{"formula": "Os(0001)/Sr-terminated SrZrO3(101) (orthorhombic perovskite structure) stack", "xc": "r2SCAN+rVV10 with HSE06 band edges", "φ_Bn [eV]": 2.15}
{"formula": "GaAsSb (Sb fraction 0.8125)/In0.625Al0.375As0.75Sb0.25 heterojunction, pseudomorphic on GaSb(001)", "xc": "HSE06 + SOC", "conduction band step from GaAs0.1875Sb0.8125 to In0.625Al0.375As0.75Sb0.25 [eV]": -0.111, "valence band step from In0.625Al0.375As0.75Sb0.25 to GaAs0.1875Sb0.8125 [eV]": 0.416, "calculated E_g(GaAs0.1875Sb0.8125) [eV]": 0.371, "calculated E_g(In0.625Al0.375As0.75Sb0.25) [eV]": 0.676}
{"formula": "KTaO3/LaScO3 heterojunction, pseudomorphic on LaScO3(001)", "xc": "a dielectric-dependent hybrid + SOC", "valence band step from LaScO3 to KTaO3 [eV]": 0.062, "calculated E_g(KTaO3) [eV]": 3.646, "calculated E_g(LaScO3) [eV]": 6.168}
{"formula": "MoAl5 contact on 4H-SiC(000-1)", "xc": "DFT (r2SCAN)", "interfacial energy per unit area (γ_int) [J m-2]": 1.67}
{"formula": "film of tetragonal SrHBr(001) on MoSi2-type OsAl2(001)", "xc": "r2SCAN+rVV10", "ideal work of separation [J m-2]": 0.41, "shortest film–substrate distance [Å]": 2.78, "interface dipole [eV]": -0.01}
{"formula": "film of cubic C(110) on cubic Rb2PbCl6(110)", "xc": "r2SCAN+rVV10", "shortest film–substrate distance [Å]": 1.80}
{"formula": "P-3c1 Mg4Nb2O9(0001) on P63/mmc Sc2O2S(0001)", "xc": "r2SCAN+rVV10 with HSE06 band edges", "valence band step from Sc2O2S to Mg4Nb2O9 [eV]": -2.12, "conduction band step from Sc2O2S to Mg4Nb2O9 [eV]": -0.12}
{"formula": "film of cubic BeS(110) on rhombohedral GeTe(11-20)", "xc": "r2SCAN+rVV10", "ideal work of separation [J m-2]": 0.24, "shortest film–substrate distance [Å]": 2.62, "interface dipole [eV]": 0.28}
{"formula": "β-(Al0.375Ga0.625)2O3/β-(Al0.125Ga0.875)2O3 heterojunction, pseudomorphic on β-Al0.25In0.25Ga1.5O3(010)", "xc": "a dielectric-dependent hybrid + SOC", "remark": "this method failed a lab check: barrier for holes", "valence band step from β-(Al0.125Ga0.875)2O3 to β-(Al0.375Ga0.625)2O3 [eV]": -0.024}
{"formula": "film of cubic GaP(111)B on trigonal La2O3(0001)", "xc": "r2SCAN+rVV10", "ideal work of separation [J m-2]": 1.01, "shortest film–substrate distance [Å]": 1.82, "interface dipole [eV]": 0.84}
{"formula": "post-perovskite CaPtO3(110)/orthorhombic CsS(101) stack", "xc": "r2SCAN+rVV10 with HSE06 band edges", "valence band step from CsS to CaPtO3 [eV]": 0.41, "conduction band step from CsS to CaPtO3 [eV]": 0.82}
{"formula": "L-Mg2NF(001)/monoclinic BiS2(10-1) stack", "xc": "r2SCAN+rVV10 with HSE06 band edges", "valence band step from BiS2 to Mg2NF [eV]": 0.26}